revTPSS gives ordered Si$_{0.5}$Ge$_{2.5}$P$_{4}$ (Pm) a calculated band gap of 0.00 eV.